Simulation summary

Calculations on ZrWAl in #74 with r²SCAN yield an ε$_{2}$^inter(3 eV) of 14 and an ε$_{2}$^inter(5 eV) of 8.0.
Calculations on TaCrB4 in P6/mmm with r²SCAN yield an ε$_{2}$^inter(0.5 eV) of 47, an ε$_{2}$^inter(0.75 eV) of 53, an ε$_{2}$^inter(1 eV) of 50, an ε$_{2}$^inter(1.25 eV) of 44, an ε$_{2}$^inter(1.5 eV) of 34 and an ε$_{2}$^inter(2 eV) of 26.
Calculations on SrPtSi in #198 with r²SCAN yield an ε$_{2}$^inter(3 eV) of 12 and an ε$_{2}$^inter(5 eV) of 4.7.
With r²SCAN, we obtain for InGa$_{6}$Sn$_{2}$ in #12 an ε$_{2}$^inter(3 eV) of 11 and an ε$_{2}$^inter(5 eV) of 2.8.
Calculations on PtZn$_{2}$Ga in #12 with r²SCAN yield an ε$_{2}$^inter(0.5 eV) of 29, an ε$_{2}$^inter(0.75 eV) of 20, an ε$_{2}$^inter(1 eV) of 22, an ε$_{2}$^inter(1.25 eV) of 23, an ε$_{2}$^inter(1.5 eV) of 18 and an ε$_{2}$^inter(2 eV) of 18.
With r²SCAN, we obtain for PtRh$_{5}$Te$_{8}$ in #216 an ε$_{2}$^inter(3 eV) of 15 and an ε$_{2}$^inter(5 eV) of 4.4.
Calculations on Ti$_{6}$PtAs$_{2}$ in #189 with r²SCAN yield an ε$_{2}$^inter(0.5 eV) of 53, an ε$_{2}$^inter(0.75 eV) of 45, an ε$_{2}$^inter(1 eV) of 32, an ε$_{2}$^inter(1.25 eV) of 40, an ε$_{2}$^inter(1.5 eV) of 37 and an ε$_{2}$^inter(2 eV) of 23.
Calculations on Zr$_{5}$Sn$_{3}$B in #193 with r²SCAN yield an ε$_{2}$^inter(0.5 eV) of 55, an ε$_{2}$^inter(0.75 eV) of 21, an ε$_{2}$^inter(1 eV) of 20, an ε$_{2}$^inter(1.25 eV) of 20, an ε$_{2}$^inter(1.5 eV) of 16 and an ε$_{2}$^inter(2 eV) of 21.